Computed values

gaseous NbFCl3⁻, triplet, anion of: trichlorofluoroniobium; ωB97M-V//ωB97X-D3(BJ) (remark: the singlet is spin-contaminated, so the true gap is probably about twice this); electronic energy of the singlet relative to the triplet 0.32 eV
a-Al2O3 with an OH site density of 7.2 sites/nm², reaction [C2H5S]* + Mo(CO)6 → [C2H5S]Mo(CO)5* + CO at a full inhibitor layer of ethanethiol (bound by EtSH + OH* → C2H5S* + H2O; 4.5 per nm²), 1.11 nm² supercell; r2SCAN+rVV10 (remark: not checked against measurements; one patch of a glass that a learned potential made; the slab has a lower form); transition-state energy (relative to the separated reactants) 0.73 eV; activation barrier (from the adsorbed state) 1.21 eV; reaction energy (from the separated reactants to the adsorbed products) 0.27 eV; reaction energy (from the separated reactants to the separated products) 0.28 eV
polar orthorhombic (Pca21) ZrO2 with Cr on 18.8% of the cation sites and compensating vacancies on 4.69% of the O sites, stress-free, one quasi-random Zr26Cr6O61 cell; hybrid DFT (HSE06) (remark: not checked against measurements; the polar phase is strongly distorted); lattice constant a 5.216 Å; lattice constant b 5.032 Å; lattice constant c 5.064 Å
amorphous multicomponent oxide with In, Ga and Zn cations in a mole ratio of 4:1:1, O atom (bonded to 3 In and 1 Zn; 3.18 Å from the defect) at interstitial H (charge -1; as a hydroxyl; nearest metals Zn at 2.5 Å, In at 2.8 Å, In at 2.8 Å, Ga at 3.0 Å and Ga at 3.1 Å); DFT (r2SCAN) (remark: not checked against measurements; a learned potential made the glass; it may ionize in a larger cell; metals trap two of the electrons, and in HSE06 such forms are almost never as stable as charge +1; without the cell's charged background, about 0.2 eV higher per unit of positive charge; with the core hole its sign may differ); initial-state O 1s binding-energy shift (relative to its element's mean in the defect-free film) -0.16 eV; initial-state O 1s binding-energy shift (relative to the same atom without the defect) -0.24 eV
CH3CHCH2 adsorbed on the N/Ti-terminated TiN(100) surface; rev-vdW-DF2 (remark: this method missed its lab check); adsorption energy (negative if bound) -0.53 eV; formation energy (against CH4(g) and H2(g)) 2.30 eV
MoN [Pnma], Co diffusing by the vacancy mechanism, Mo-site substitution plus Mo vacancy, b < c < a cell convention; RPBE on r2SCAN geometries (remark: not checked against measurements; the perfect host can distort, which makes this less sure); solute-vacancy binding energy (positive if they attract) 0.03 eV
aqueous [Ni(C6H5O7)(H2O)3]⁻ ion, octahedral, triplet, ligand bound by 1 alcohol OH and 2 carboxyl O, protonated at coordinated alcohol O; ligand, in any protonation state: citrate; ωB97M-V/SMD//B3LYP-D4 with no outer waters; Wiberg bond order from Ni to the ligand's carboxyl O 0.20; Wiberg bond order from Ni to the ligand's alcohol OH 0.17; Wiberg bond order from Ni to water 0.15
MgAl2O4 spinel, Co incorporated on the Mg sublattice (Co_{Mg}); DD-RSH-CAM (remark: a further charge may be stable; a charge may not be stable; this method missed its lab check); lowest stable charge -1 e
Si, Ni on a lattice site (Ni_{Si}), charge -1, spin 1/2, about Cs symmetry, nucleus: Si with 4 Si at 2.36 to 2.39 Å, 3.86 Å from the atom with the most spin, mean of 2 alike; PBEsol on HSE06 geometries (remark: not the lowest state that a search found; the ground state is unsure; the isotropic part lacks core polarization); isotropic ²⁹Si hyperfine coupling a 1.98 MHz; axial ²⁹Si hyperfine coupling b (A∥ = a + 2b) 0.38 MHz
amorphous In-Ga-Zn oxide (In:Ga:Zn = 2:1:2), O atom (bonded to 2 In and 2 Zn; 3.78 Å from the defect) at an O vacancy (charge +2; the missing O was bonded to 3 In; nearest metals In at 2.5 Å, In at 2.5 Å, In at 2.5 Å, In at 3.3 Å and Zn at 3.4 Å); DFT (r2SCAN) (remark: not checked against measurements; a learned potential made the glass; includes a lasting rearrangement of the glass; without the cell's charged background, about 0.2 eV higher per unit of positive charge; with the core hole its sign may differ); initial-state O 1s binding-energy shift (relative to its element's mean in the defect-free film) -0.10 eV; initial-state O 1s binding-energy shift (relative to the same atom without the defect) 0.25 eV
Mn on S's site in free-standing monolayer 2H-WS2; rev-vdW-DF2; most stable charge with Fermi level in mid gap 0.00 e
aqueous-phase hydrolysis of the Si–O linkage in Si(OSiH3)2(CH3)-OSiH3, a cluster mimicking a low-dielectric-constant organosilicate, with the assistance of H2SO4, associative route in 1 M pre-associated etchant with 3 extra explicit solvent waters; ωB97M-V/C-PCM//B3LYP-D4 (remark: this method missed its lab check); Gibbs energy of the reactant complex relative to the separated reactants (25 °C) 22.5 kJ/mol; Gibbs energy of the intermediate relative to the separated reactants (adduct, 25 °C) 83.1 kJ/mol; Gibbs energy of the second transition state relative to the separated reactants (Si-O breaks and H transfer, 25 °C) 80.4 kJ/mol; Gibbs energy of the product complex relative to the separated reactants (25 °C) 36.9 kJ/mol
Er-doped wurtzite AlN with Er on 33.3% of cation sites, zero stress, one Al32Er16N48 special quasirandom structure (SQS); HSE06 on r2SCAN+rVV10 geometries (remark: this method missed its lab check; 4f levels left out); calculated band gap (counting any defect levels) 4.03 eV
wurtzite AlN [P63mc], vacancy of N next to interstitial H, charge -1, spin 1/2, about C1 symmetry, nucleus: Al with 3 N at 1.90 to 1.92 Å, with the most spin; r2SCAN on HSE06 geometries (remark: the isotropic part lacks core polarization); isotropic ²⁷Al hyperfine coupling a 264 MHz; axial ²⁷Al hyperfine coupling b (A∥ = a + 2b) 17.9 MHz
an extra Cu atom in amorphous Ru50Ti50, relaxed from the largest voids, mean over sites; DFT (r2SCAN) (remark: not checked against measurements; a learned potential made the glass; the glass settled further at some sites); solution energy (against bulk Cu) 0.35 eV
an adlayer of CoCp on Co/Si-terminated CoSi(100), 1.56 nm² cell; RPBE//rev-vdW-DF2 (remark: not checked against measurements); mean formation energy per adsorbate (0.6 per nm², against Co(s), CH4(g) and H2(g)) 5.62 eV; mean formation energy per adsorbate (1.9 per nm², against Co(s), CH4(g) and H2(g)) 5.76 eV; mean formation energy per adsorbate (2.6 per nm², against Co(s), CH4(g) and H2(g)) 5.82 eV; mean formation energy per adsorbate (3.2 per nm², against Co(s), CH4(g) and H2(g)) 6.40 eV; mean formation energy per adsorbate (3.8 per nm², against Co(s), CH4(g) and H2(g)) 6.79 eV
Zn–acac bond cleavage (Zn(acac)* → Zn* + acac*) on the Ni(111) facet, acac: acetylacetonate; harmonic transition-state theory on r2SCAN+rVV10//rev-vdW-DF2 (remark: the same calculation in rev-vdW-DF2 missed its lab check on barriers); log10 of the forward rate constant in s⁻¹ (200 °C) 8.4; log10 of the forward rate constant in s⁻¹ (300 °C) 8.9; log10 of the forward rate constant in s⁻¹ (400 °C) 9.3; log10 of the backward rate constant in s⁻¹ (300 °C, per site at unit coverages) 9.7
amorphous gallium zinc oxide with an atomic Ga:Zn ratio of 1:1, O atom (bonded to 1 Ga and 2 Zn at 1.86 to 1.93 Å), pristine, quenched model 2; HSE06 on r2SCAN geometries (remark: such values missed their lab check; a learned potential made the glass); quadrupole coupling C_Q of ¹⁷O 4.86 MHz
CuAl2 [I4/mcm], free-standing (110) nanofilm (thickness 1.84 nm), 17-layer slab, Al-terminated on both sides, outermost Al–Al interlayer spacing 1.35 Å before relaxation, ordered H adlayer on the top surface at 4.9 atoms/nm², transport along [001] at 300 K; RPBE on rescaled r2SCAN geometries (remark: not checked against measurements); ballistic conductance per width (Fermi level shifted by -0.2 eV) 16.3 G₀/nm; ballistic conductance per width (Fermi level shifted by -0.1 eV) 16.7 G₀/nm; ballistic conductance per width (Fermi level shifted by +0.1 eV) 17.2 G₀/nm; ballistic conductance per width (Fermi level shifted by +0.2 eV) 16.0 G₀/nm
gas-phase dissociation Bi(OtBu)3 → Bi(OtBu)2 + OtBu; B2GP-PLYP-D3(BJ)//ωB97X-D3(BJ) (remark: not checked against measurements); bond dissociation energy at 0 K 2.94 eV
Gd-doped wurtzite GaN with Gd on 25% of cation sites, unstressed single-domain crystal, disorder represented by a single Ga36Gd12N48 quasirandom cell; r2SCAN+rVV10 (remark: not checked against measurements); elastic constant C11 253 GPa; elastic constant C12 127 GPa; elastic constant C13 114 GPa; elastic constant C33 256 GPa; elastic constant C44 66 GPa
bare monoclinic ZrO2(-111), O atom (bonded to C, and to Zr of the surface; accepting an H bond from O) of intact adsorbed hexafluoroacetylacetone (enol), coverage 0.75 per nm²; r2SCAN on r2SCAN+rVV10 geometries (remark: at best metastable, as a reacted form is lower); Bader charge of O (ground state) -1.26 e; Bader charge of O (with the core hole, counting its charge) -0.74 e; adsorbate's gain of Bader electrons with the core hole (which overstates the charge transfer) 0.24
sublimation Zr2(C8H14NO2)2(OiPr)6(s) → Zr2(C8H14NO2)2(OiPr)6(g) (C8H14NO2 has SMILES COCCN=C(C)C=C(C)[O-]), molecular solid crystallizing in P-1, primitive cell containing 1 formula unit; r2SCAN+rVV10//rev-vdW-DF2 (remark: the same calculation in rev-vdW-DF2 missed its lab check on differences between like compounds); static sublimation energy (no vibrations) 206.4 kJ/mol; sublimation enthalpy at 298 K (estimated as the static energy minus 2RT) 201.4 kJ/mol
a-In-Ga-Zn-O (In:Ga:Zn = 3:1:1) containing an O_i defect, settles as a peroxide anion when the defect charge is 0, O coordination 1.97 Å (Zn) and 2.04 Å (Ga), partner O coordination 2.09 and 2.19 Å (both In); DFT (r2SCAN) (remark: a learned potential made the glass; not checked against measurements, and a related check on crystals missed; a single hole may be bound too weakly; one site in one model); transition level below conduction band (0/-1) -0.22 eV; transition level below conduction band (-1/-2) 0.80 eV; transition level above valence band (0/-1) 1.35 eV; transition level above valence band (-1/-2) 0.34 eV